Q: What does r²SCAN on r²SCAN+rVV10 geometries give for a surface O atom (bonded to 2 Al, and to B of the adsorbate; 0.1 Å above the adsorbate-free surface's top heavy atom; one of 2 alike) beside the adsorbed product of the step O-H* + O-BCl2* → (O)2BCl* + HCl (earlier: BCl3 binds at O-H and loses Cl as HCl) on hydroxylated α-Al2O3(0001), with 15.3 bridging OH per nm² (coverage 0.73 per nm²) (remark: the product may have lower forms)?
A: The ground-state Bader charge of O is -1.64 e, the Bader atomic charge q(O) in the core-hole final state, hole charge counted is -0.94 e and the full span of initial-state O 1s XPS shifts within the set of like atoms (highest − lowest) is 0.10 eV.

Task: estimate the r²SCAN on r²SCAN+rVV10 geometries result for a surface O atom (bonded to 3 Hf, and to Si of the adsorbate; 1.0 Å below the adsorbate-free surface's top heavy atom) beside reacted SiCl4 (split into Cl3Si (on Hf and O) and Cl (on Hf)) on hydroxyl-covered monoclinic HfO2(-111) with OH densities of 2.3 nm⁻² (terminal) and 2.3 nm⁻² (bridging) (coverage 0.76 per nm²) (remark: other products may be lower).
Answer: ground-state Bader charge of O -1.50 e and Bader atomic charge q(O) in the core-hole final state, hole charge counted -0.90 e

Q: What does r²SCAN on r²SCAN+rVV10 geometries give for an O atom (in ClMoO2; bonded to Mo, and to In of the surface; one of 2 alike) of the adsorbed product of the step O-H* + MoO2Cl2 → O-MoO2Cl* + HCl on hydroxylated bixbyite In2O3(111), with 3.4 bridging OH per nm² (coverage 0.56 per nm²) (remark: the product may have lower forms; less sure, as electrons probably drifted into a level that the hole pulls down)?
A: The Bader atomic charge q(O) in the core-hole final state, hole charge counted is -0.61 e and the ΔN_Bader of the adsorbate (core-hole state minus ground state, overestimates charge transfer) is 0.36.

Q: What does r2SCAN give for an O atom (bonded to 1 Ti at 1.94 Å and 2 Hf at 2.02 to 2.29 Å; 5.2 Å from the defect's centre; 2.0 Å into the monoclinic HfO2(010) from the electrode's outer plane) at an O vacancy (4.3 Å into the monoclinic HfO2(010) from the electrode's outer plane) in a stack of TiN(001)/m-HfO2(010)/TiN(001) stack with 3.7 extra O atoms per nm² (remark: one small model of the interface; includes a wider rearrangement of the stack)?
A: The ground-state Bader charge of O is -1.28 e and the change in the atom's electron count on creating its core hole, for bands within about 1 eV of the Fermi level is 0.00.